DFT results

r2SCAN+rVV10 gives monoclinic (P21/c) HfO2 with Al on 6.25% of cation sites and H on 3.12% of anion sites (cell and ions relaxed to zero stress, single Hf30Al2O62H2 SQS cell) an effective coordination number of hydrogen of 2.3 and a mean bond length of hydrogen atoms of 2.045 Å.